## RbNaS (1 0 1) (P4/nmm, no. 129), terminated by Rb over Na
r2SCAN+rVV10 results
empty surface states below conduction bottom: 0.54 eV
tensile surface stress averaged over directions: 0.5 N/m

## InP4N7 (0 1 0) (Pmn21, no. 31), terminated by In (out of InP2) over 2 N, 2 P (out of InP2) and 3 N
r2SCAN meta-GGA results
empty surface states below conduction bottom: 0.96 eV
tensile surface stress averaged over directions: -1.3 N/m